Task: estimate the r²SCAN result for Sc8GeP3Se4 [R-3m].
Answer: mean atoms-in-molecules (AIM) basin volume for Sc 11.1 Å3, mean atoms-in-molecules (AIM) basin volume for Ge 29.2 Å3, mean atoms-in-molecules (AIM) basin volume for P 27.8 Å3 and mean atoms-in-molecules (AIM) basin volume for Se 29.3 Å3